Computed values

Crystal  Space group  Case  Method  Mean-field Curie temperature from energy mapping [K]  Weiss temperature θ from a fit to spin-configuration energies [K]  Magnon bandwidth W from a fit to the energies of magnetic configurations [meV]  Spin-wave stiffness constant from a fit to the energies of magnetic configurations [meV Å²]
Mn2VF6  No. 162  transition: Curie  r2SCAN fit to orders  65  -70  18  34